First-principles data

crystal; space group; case; functional; remark; result
monoclinic Ba2S5O; C2; -; DFT-PBEsol; doubtful: it relaxed to a cell whose proportions differ from the given one's by over 8%; "hole effective mass (harmonic mean over directions) 0.792 mₑ; Γ-point frequency of the computational cell's topmost phonon branch 631.1 cm^-1; enthalpy of mixing ΔH_mix from the Aea2 end members BaO3 and BaS3 88.71 meV/atom"
rhombohedral YLuSc2O6; R3; neutral point defect Y_{i}, 40 atoms per supercell; DFT-HSE06; -; "theoretical maximum gap around the Fermi energy 4.793 eV; theoretical energy gap between occupied and unoccupied states 0.000 eV"
monoclinic Mn2FePtNi8; Cm; -; r2SCAN+rVV10; -; net spin moment 1.36 μB per atom
CaPtGe; P31m; As substituting for Ge, 1 in 9; DFT-HSE06; -; average DOS within approximately ±0.4 eV of the Fermi level 0.341 states/eV per atom
triclinic Co3NiPt4; P1; -; DFT-PBEsol; -; theoretical E_gap 0.00 eV
orthorhombic Ti7Rh; Immm; (100) surface, 6.1 Å thick film; HISS; doubtful: it includes the strain energy of another functional's geometry; surface energy per unit area 2.21 J/m2
stannite Cu2CdSnS4; I-42m; point defect Pt_{Sn}, 1 out of 5; DFT-r2SCAN; -; substitution energy 1.76 eV
orthorhombic Sr2Pd5Au5; Pmmm; point defect Ba_{Sr} (next to 6 Au and 12 Pd), 1 out of 4; WC; doubtful: it includes the strain energy of another functional's geometry; substitution energy 0.04 eV
tetragonal ordered SrPt2Ga0.5Al1.5; P-4m2; neutral point defect V_{Pt} (site 2 of 3), 30-site supercell, all Δμ = 0 relative to the elemental phases; rMS-RPBEl; doubtful: it includes the strain energy of another functional's geometry; defect formation energy 1.87 eV
hexagonal CaMgAl; P-62m; (10-10) surface, 20.3 Å thick film; DFT (LDA); doubtful; average DOS within approximately ±0.2 eV of the Fermi level 0.645 states/eV per atom
RhSnTe; P21/c; -; r2SCAN+rVV10; -; formation energy -0.55 eV atom⁻¹
tetragonal YTiGe; I4/mmm; (100) surface, 4.0 Å thick film; DFT-r2SCAN; -; WF 3.34 eV
tetragonal BeCdSi2As4; I-4; point defect Au_{Cd}, 1 out of 4; DFT-PBEsol; -; "theoretical maximum gap around the Fermi energy 0.825 eV; theoretical energy gap between occupied and unoccupied states 0.000 eV"
rhombohedral SrCaNiZn; R3m; neutral point defect V_{Zn}, 28 atoms per supercell; HISS; -; average DOS within approximately ±0.4 eV of the Fermi level 0.501 states/eV per atom
tetragonal ordered Mg0.2Hg0.4Zn0.4Te; I-4m2; (100) surface, 6.7 Å thick film; DFT-HSE06; -; "mean distance to the closest neighbouring atom 2.698 angstrom; film thickness measured between the outermost atomic centers 4.997 angstrom; separation of the closest pair of atoms 2.618 angstrom"
trigonal ordered Sn0.25Si0.25Ge0.5; P-3m1; -; r2SCAN+SOC; -; average DOS within approximately ±0.2 eV of the Fermi level 0.024 states/eV per atom
monoclinic Hf3Se4; C2/m; (110) surface, 13.7 Å thick film; SCAN+rVV10; -; WF 4.21 eV
rhombohedral Nb7Ir6; R-3m; (10-11) surface, 13.4 Å thick film; DFT-r2SCAN; -; surface energy per unit area 2.80 J/m2
tetragonal TiRu2NiAl2; P4mm; point defect Mo_{Ti}, 1 out of 4; OFR2; -; average DOS within approximately ±0.4 eV of the Fermi level 0.558 states/eV per atom
stannite Cu2CdSnSe4; I-42m; Be substituting for Cu, 1 in 10; optPBE-vdW; -; theoretical energy gap between occupied and unoccupied states 0.000 eV
KBr2Cl; Cm; S substituting for Br (3-fold site), 1 in 16; DFT-PBEsol; -; "lattice parameter a 9.813 angstrom; lattice parameter b 4.741 angstrom; lattice parameter c 6.445 angstrom; mean shortest interatomic distance from the doping site 2.190 angstrom; atomic volume change ΔΩ/Ω_0 0.761 %"
orthorhombic Hf4Bi5Sb3; Fmm2; -; PET-MAD-S 1.6 (machine-learned potential); -; bulk modulus K 85 GPa
tetragonal Zr4Ag; I4/mmm; neutral point defect Zr_{i}, 25-atom supercell, Zr-rich conditions; DFT-PBEsol; -; defect formation energy 4.04 eV
SrCu2B2O6; I4/mcm; Ag substituting for Cu, 1 in 8; DFT-HSE06; not the ground state; "theoretical energy gap between occupied and unoccupied states 2.364 eV; net spin magnetisation per cell 5.997 μB; maximum site-projected spin moment 0.711 μB"